Computed values

| Formula | Symmetry | Theory | Result |
|---|---|---|---|
| Cu₄TeSe₂S | I4̄ | r²SCAN | n(Se 4p) per atom summed over filled states 4.8; normalized first moment of the occupied Se 4p projected density of states about EF -3.23 eV; n(S 3p) per atom summed over filled states 4.9; normalized first moment of the occupied S 3p projected density of states about EF -3.63 eV |
| IrRhTi₂As₂ | Pm | r²SCAN | n(As 4s) per atom summed over filled states 1.6; occupied As 4s band centre relative to the VBM -11.78 eV; n(As 4p) per atom summed over filled states 3.8; occupied As 4p band centre relative to the VBM -3.91 eV |